First-principles data

We ran r2SCAN meta-GGA on Sr₃CuPtO₆ [C2/c, No. 15] and found that its theoretical band gap is 0.97 eV.
When ordered Ag₄Al₁.₅Ga₁.₅ [Pm, No. 6] (Pm atomic arrangement with 58% mixed pairs) is calculated with HSE06 hybrid DFT, the theoretical band gap is 0.00 eV.
When LiCd₂GaTe₄ [I-42m, No. 121] is calculated with HSE06 hybrid DFT, the theoretical band gap is 2.08 eV.
When HfAlNbN3 [P-3m1] (P-3m1 order with 33% unlike pairs) is calculated with PBEsol+DMFT, the theoretical band gap is 0.00 eV.
We ran rev-vdW-DF2 on SnSi3O6 [R3] and found that its theoretical band gap is 1.62 eV.
When sodium hexafluoroaluminate (Na₃AlF₆) [I4/mmm, No. 139] is calculated with TASK, the theoretical band gap is 9.40 eV.
We ran HSE06 hybrid DFT on In2AgAu3Sn3 [P3m1] (+6.75% shear strain between [11-20] and [0001]) and found that its theoretical band gap is 0.00 eV.
When Sc₅RhPd₄ [P4/mmm, No. 123] ((100) biaxial strain, ε = +2%) is calculated with HSE06 hybrid DFT, the theoretical band gap is 0.00 eV.
When YAg₂Ga₂ [I4/mmm, No. 139] is calculated with HSE12s, the theoretical band gap is 0.00 eV.
When BaCa₂Sn₄ [Immm, No. 71] is calculated with r2SCAN meta-GGA, the theoretical band gap is 0.00 eV.
Experiment gives unstrained SiC (phase not stated) a band gap of 3.0 eV (indirect, at low temperature). When 87R-silicon carbide ([1-100] axis strained uniaxially by -0.75%) is calculated with DFT (PBEsol), the theoretical band gap is 1.78 eV.
We ran HSE06 hybrid DFT on ordered In₀.₆Al₀.₄Sb₀.₄As₀.₆ [Imm2, No. 44] ((010) biaxial strain, ε = +3%) and found that its theoretical band gap is 0.35 eV.